Computed values

With ωB97M-V/SMD//B3LYP-D4 with 12 explicit outer waters and a learned potential's vibrations, we obtain for the aqueous conversion of [Ta(C6H6NO6)(OH)2(H2O)] (pentagonal bipyramidal, singlet, ligand bound by 1 amine N and 3 carboxyl O) to [Ta(C6H6NO6)(OH)2(H2O)2] (dodecahedral, singlet, ligand bound by 1 amine N and 3 carboxyl O) (balanced by liquid water; ligand, in any protonation state: nitrilotriacetate) (remark: not checked against measurements; unsure by about 10 kJ/mol) a standard free energy change ΔG° at 25 °C of 16.0 kJ/mol. With r²SCAN-D4/SMD//B3LYP-D4 with no outer waters, we obtain for the aqueous conversion of [Mg(C5H7O2)(OH)(H2O)3] (octahedral, singlet, ligand bound by 2 carbonyl O) to [Mg(C5H7O2)(OH)(H2O)2] (trigonal bipyramidal, singlet, ligand bound by 2 carbonyl O) (balanced by liquid water; ligand, in any protonation state: acetylacetonate) (remark: not checked against measurements) a standard free energy change ΔG° at 25 °C of 3.4 kJ/mol. With PBE0-D3(BJ)/SMD//B3LYP-D4 with no outer waters, we obtain for the aqueous conversion of [Y(C2HO4)(H2O)6]²⁺ (square antiprismatic, singlet, ligand bound by 2 carboxyl O, protonated at carboxyl O) to [Y(C2HO4)(H2O)7]²⁺ (dodecahedral, singlet, ligand bound by 1 carboxyl O, protonated at carboxyl O) (balanced by liquid water; ligand, in any protonation state: oxalate) (remark: not checked against measurements) a standard free energy change ΔG° at 25 °C of 20.6 kJ/mol. Calculations on the aqueous conversion of [Ti(C6H4O2)(OH)(H2O)4]⁺ (pentagonal bipyramidal, singlet, ligand bound by 2 phenolic O) to [Ti(C6H5O2)(OH)2(H2O)3]⁺ (octahedral, singlet, ligand bound by 1 phenolic O, protonated at phenolic O) (balanced by liquid water; ligand, in any protonation state: catecholate) with ωB97M-V/SMD//B3LYP-D4 with no outer waters (remark: not checked against measurements) yield a standard free energy change ΔG° at 25 °C of -10.3 kJ/mol. With ωB97M-V/SMD//B3LYP-D4 with no outer waters, we obtain for the aqueous conversion of [V(C2O4)(H2O)4]⁺ (octahedral, triplet, ligand bound by 2 carboxyl O) to [V(C2O4)(H2O)5]⁺ (capped trigonal prismatic, triplet, ligand bound by 2 carboxyl O) (balanced by liquid water; ligand, in any protonation state: oxalate) (remark: not checked against measurements) a standard free energy change ΔG° at 25 °C of 15.7 kJ/mol. Calculations on the aqueous conversion of [Co(C4H5O6)(H2O)4]²⁺ (octahedral, singlet, ligand bound by 1 alcohol OH and 1 carboxyl O, protonated at alcohol O, carboxyl O and coordinated alcohol O) to [Co(C4H5O6)(H2O)5]²⁺ (octahedral, quintet, ligand bound by 1 carboxyl O, protonated at alcohol O and carboxyl O ×2) (balanced by liquid water; ligand, in any protonation state: L-tartrate) with r²SCAN-D4/SMD//B3LYP-D4 with no outer waters (remark: not checked against measurements) yield a standard free energy change ΔG° at 25 °C of 83.6 kJ/mol. With PBE0-D3(BJ)/SMD//B3LYP-D4 with no outer waters, we obtain for the aqueous conversion of [Zr(C3H2O4)2(OH)(H2O)2]⁻ (pentagonal bipyramidal, singlet, ligand bound by 4 carboxyl O) to [Zr(C3H2O4)2(OH)(H2O)]⁻ (octahedral, singlet, ligand bound by 4 carboxyl O) (balanced by liquid water; ligand, in any protonation state: malonate) (remark: not checked against measurements) a standard free energy change ΔG° at 25 °C of -8.8 kJ/mol. Calculations on the aqueous conversion of [TaO(HPO4)(OH)3(H2O)]²⁻ (distorted octahedral, singlet, ligand bound by 1 phosphoryl O, protonated at phosphoryl O) to [TaO(HPO4)(OH)3]²⁻ (octahedral, singlet, ligand bound by 2 phosphoryl O, protonated at phosphoryl O) (balanced by liquid water; ligand, in any protonation state: phosphate) with PBE0-D3(BJ)/SMD//B3LYP-D4 with no outer waters (remark: not checked against measurements) yield a standard free energy change ΔG° at 25 °C of 10.0 kJ/mol. Calculations on the aqueous conversion of [Zr(C2H4NO2)(OH)(H2O)4]²⁺ (pentagonal bipyramidal, singlet, ligand bound by 1 O on N and 1 carbonyl O, protonated at amide N) to [Zr(C2H4NO2)(OH)(H2O)5]²⁺ (dodecahedral, singlet, ligand bound by 1 O on N and 1 carbonyl O, protonated at amide N) (balanced by liquid water; ligand, in any protonation state: acetohydroxamate) with LC-ωPBE-D3(BJ)/SMD//B3LYP-D4 with no outer waters (remark: not checked against measurements) yield a standard free energy change ΔG° at 25 °C of 25.6 kJ/mol. Calculations on the aqueous conversion of [Ca(C3H2O4)(OH)(H2O)5]⁻ (capped trigonal prismatic, singlet, ligand bound by 1 carboxyl O) to [Ca(C3H2O4)(OH)(H2O)4]⁻ (octahedral, singlet, ligand bound by 1 carboxyl O) (balanced by liquid water; ligand, in any protonation state: malonate) with r²SCAN-D4/SMD//B3LYP-D4 with no outer waters (remark: not checked against measurements) yield a standard free energy change ΔG° at 25 °C of -0.7 kJ/mol. Calculations on the aqueous conversion of [Ta(C4H3O6)(OH)4]²⁻ (distorted octahedral, singlet, ligand bound by 1 alcohol O and 1 carboxyl O, protonated at alcohol O) to [TaO(C4H3O6)(OH)2]²⁻ (octahedral, singlet, ligand bound by 1 alcohol O and 2 carboxyl O, protonated at alcohol O) (balanced by liquid water; ligand, in any protonation state: L-tartrate) with PBE0-D3(BJ)/SMD//B3LYP-D4 with no outer waters (remark: not checked against measurements) yield a standard free energy change ΔG° at 25 °C of -8.2 kJ/mol. Calculations on the aqueous conversion of [Pb(HSO4)(H2O)5]⁺ (roughly octahedral, singlet, ligand bound by 1 sulfuryl O, protonated at sulfuryl O) to [Pb(HSO4)(H2O)4]⁺ (square pyramidal, singlet, ligand bound by 1 sulfuryl O, protonated at sulfuryl O) (balanced by liquid water; ligand, in any protonation state: sulfate) with LC-ωPBE-D3(BJ)/SMD//B3LYP-D4 with no outer waters (remark: not checked against measurements) yield a standard free energy change ΔG° at 25 °C of -15.2 kJ/mol. With r²SCAN-D4/SMD//B3LYP-D4 with no outer waters, we obtain for the aqueous conversion of [Ni(C3H4N2)2(OH)(H2O)3]⁺ (octahedral, triplet, ligand bound by 2 ring N, protonated at ring N ×2) to [Ni(C3H3N2)(C3H4N2)(H2O)4]⁺ (octahedral, triplet, ligand bound by 2 ring N, protonated at ring N) (balanced by liquid water; ligand, in any protonation state: pyrazole) (remark: not checked against measurements) a standard free energy change ΔG° at 25 °C of -2.6 kJ/mol. Calculations on the aqueous conversion of [TiO(C2H4O2)2(H2O)3]²⁺ (distorted octahedral, singlet, ligand bound by 2 carboxyl O, protonated at carboxyl O ×2) to [Ti(C2H3O2)(C2H4O2)(OH)(H2O)3]²⁺ (pentagonal bipyramidal, singlet, ligand bound by 3 carboxyl O, protonated at carboxyl O) (balanced by liquid water; ligand, in any protonation state: acetate) with r²SCAN-D4/SMD//B3LYP-D4 with no outer waters (remark: not checked against measurements) yield a standard free energy change ΔG° at 25 °C of -5.8 kJ/mol. Calculations on the aqueous conversion of [Ce(O2)(H2O)7]²⁺ (distorted tricapped trigonal prismatic, singlet, ligand bound by 2 O) to [Ce(O2)(H2O)5]²⁺ (pentagonal bipyramidal, singlet, ligand bound by 2 O) (balanced by liquid water; ligand, in any protonation state: peroxide) with r²SCAN-D4/SMD//B3LYP-D4 with no outer waters (remark: not checked against measurements) yield a standard free energy change ΔG° at 25 °C of 14.4 kJ/mol. With ωB97M-V/SMD//B3LYP-D4 with no outer waters, we obtain for the aqueous conversion of [Fe(C2H8N2)2(H2O)2]²⁺ (octahedral, quintet, ligand bound by 4 amine N) to [Fe(C2H8N2)2(H2O)2]²⁺ (octahedral, singlet, ligand bound by 4 amine N) (ligand, in any protonation state: ethylenediamine) (remark: not checked against measurements) a standard free energy change ΔG° at 25 °C of 48.0 kJ/mol. Calculations on the aqueous conversion of [V(C2H5O7P2)(OH)(H2O)3]⁻ (octahedral, triplet, ligand bound by 2 phosphoryl O, protonated at alcohol O and phosphoryl O) to [V(C2H5O7P2)(OH)(H2O)2]⁻ (octahedral, triplet, ligand bound by 3 phosphoryl O, protonated at alcohol O and phosphoryl O) (balanced by liquid water; ligand, in any protonation state: 1-hydroxyethane-1,1-diphosphonate) with r²SCAN-D4/SMD//B3LYP-D4 with no outer waters (remark: not checked against measurements) yield a standard free energy change ΔG° at 25 °C of 9.2 kJ/mol. With r²SCAN-D4/SMD//B3LYP-D4 with no outer waters, we obtain for the aqueous conversion of [VF2(OH)2(H2O)2]⁻ (distorted octahedral, triplet) to [VF2(OH)2(H2O)]⁻ (trigonal bipyramidal, triplet) (balanced by liquid water) (remark: not checked against measurements) a standard free energy change ΔG° at 25 °C of -10.4 kJ/mol. With r²SCAN-D4/SMD//B3LYP-D4 with no outer waters, we obtain for the aqueous conversion of [Ce(NO3)(H2O)7]²⁺ (capped square antiprismatic, doublet, ligand bound by 2 O) to [Ce(NO3)(H2O)6]²⁺ (dodecahedral, doublet, ligand bound by 2 O) (balanced by liquid water; ligand, in any protonation state: nitrate) (remark: not checked against measurements; Ce's f orbital was held fixed, which can move it by several kJ/mol) a standard free energy change ΔG° at 25 °C of 6.1 kJ/mol. With ωB97M-V/SMD//B3LYP-D4 with no outer waters, we obtain for the aqueous conversion of [Co(SO4)2(H2O)4]⁻ (octahedral, singlet, ligand bound by 2 sulfuryl O) to [Co(SO4)2(H2O)3]⁻ (octahedral, singlet, ligand bound by 3 sulfuryl O) (balanced by liquid water; ligand, in any protonation state: sulfate) (remark: not checked against measurements) a standard free energy change ΔG° at 25 °C of 2.4 kJ/mol. With LC-ωPBE-D3(BJ)/SMD//B3LYP-D4 with no outer waters, we obtain for the aqueous conversion of [Ba(C6H6O7)(H2O)8] (distorted bicapped square antiprismatic, singlet, ligand bound by 1 alcohol OH and 1 carboxyl O, protonated at carboxyl O and coordinated alcohol O) to [Ba(C6H6O7)(H2O)5] (pentagonal bipyramidal, singlet, ligand bound by 2 carboxyl O, protonated at alcohol O and carboxyl O) (balanced by liquid water; ligand, in any protonation state: citrate) (remark: not checked against measurements) a standard free energy change ΔG° at 25 °C of -35.2 kJ/mol. With ωB97M-V/SMD//B3LYP-D4 with 12 explicit outer waters and a learned potential's vibrations, we obtain for the aqueous conversion of [WO2(C6H4NO2)(OH)2]⁻ (octahedral, singlet, ligand bound by 1 carboxyl O and 1 ring N) to [WO3(C6H4NO2)(H2O)]⁻ (octahedral, singlet, ligand bound by 1 carboxyl O and 1 ring N) (balanced by liquid water; ligand, in any protonation state: picolinate) (remark: not checked against measurements; unsure by about 10 kJ/mol) a standard free energy change ΔG° at 25 °C of 9.0 kJ/mol. Calculations on the aqueous conversion of [Ti(C2O4)(H2O)4]⁺ (octahedral, doublet, ligand bound by 2 carboxyl O) to [Ti(C2HO4)(OH)(H2O)4]⁺ (octahedral, doublet, ligand bound by 1 carboxyl O, protonated at carboxyl O) (balanced by liquid water; ligand, in any protonation state: oxalate) with r²SCAN-D4/SMD//B3LYP-D4 with no outer waters (remark: not checked against measurements) yield a standard free energy change ΔG° at 25 °C of 26.4 kJ/mol. Calculations on the aqueous conversion of [Mg(C6H5O7)(OH)(H2O)2]²⁻ (octahedral, singlet, ligand bound by 1 alcohol OH and 2 carboxyl O, protonated at coordinated alcohol O) to [Mg(C6H5O7)(OH)(H2O)]²⁻ (trigonal bipyramidal, singlet, ligand bound by 1 alcohol OH and 2 carboxyl O, protonated at coordinated alcohol O) (balanced by liquid water; ligand, in any protonation state: citrate) with LC-ωPBE-D3(BJ)/SMD//B3LYP-D4 with no outer waters (remark: not checked against measurements) yield a standard free energy change ΔG° at 25 °C of 3.6 kJ/mol.